DFT results

[PBE+D3] In5GaSbPAs4 (Pm): theoretical Eg = 0.00 eV
[SevenNet-0+D3(BJ) (machine-learned potential)] InAlO3 (P63/mmc), point defect V_In×, 30-atom cell, chemical potentials of the pure elements: ΔEf = 8.06 eV
[GGA-PBEsol] ordered Sn1.5Ge1.5N4 (R-3m), point defect Al_Ge (4-fold site), 1/6 substitution: theoretical energy gap between occupied and unoccupied states = 0.000 eV
[GGA-PBEsol] PbO, atomically thin sheet: theoretical maximum bandgap in the neighbourhood of the Fermi energy = 2.678 eV, theoretical energy gap between occupied and unoccupied states = 2.678 eV
[GGA-PBE] BiSi2NbO8 (I-4m2): hole conductivity effective mass (directional harmonic mean) = 0.591 mₑ
[EAM (force field)] Fe3Ni2 (R-3m), (0001) slab, 8.1 Å slab: surface formation energy = 1.99 J/m^2
[revPBE] Ti5SiN8 (I-4), point defect Si_Ti× (site 1 of 2), 28-atom supercell: theoretical maximum bandgap in the neighbourhood of the Fermi energy = 1.131 eV, theoretical energy gap between occupied and unoccupied states = 1.131 eV
[GGA-PBE] ZrMoS3Te (P3m1) (remark: doubtful: it includes the strain energy of another functional's geometry): formation enthalpy = -0.92 eV per atom
[r²SCAN] HfNbCN (P-6m2), neutral Hf vacancy, 32-atom cell, from the pure elements (remark: doubtful: it includes the strain energy of another functional's geometry): ΔEf = 4.94 eV
[GGA-PBE] SiC (P63/mmc), (10-10) slab, 10.0 Å slab: ⟨dNN⟩ = 2.005 Å, z_max − z_min of the slab's atomic positions = 8.926 Å, minimum atomic pair distance r_min = 1.970 Å
[GGA-PBEsol] ordered Cd0.5Zn0.5S0.5Se0.5 (R3m), (11-20) slab, 10.0 Å slab: CBM depth below vacuum = 4.15 eV
[SevenNet-l3i5 (machine-learned potential)] hexagonal Na3Bi (P63/mmc): formation enthalpy = -0.40 eV per atom [measured: formation enthalpy = -191 kJ/mol, or -0.494 eV/atom]
[GGA-PBEsol] ZrTiSi4 (Amm2), neutral Ti-on-Zr antisite, 30-atom cell: average DOS within approximately ±0.4 eV of the Fermi level = 0.296 states/eV per atom
[revPBE] Sn2GeSi (C2/m), (110) surface, 12.2 Å film, hydrogen-capped: CBM depth below vacuum = 3.69 eV
[r2SCAN+rVV10] TiIrBr6 (C2), sheet, 1 layer: magnetic moment = 0.12 μB/atom
[GGA-PBEsol] Ga2Al3As3Sb2 (R3m), (11-20) surface, 4.2 Å film: surface formation energy = 0.52 J/m^2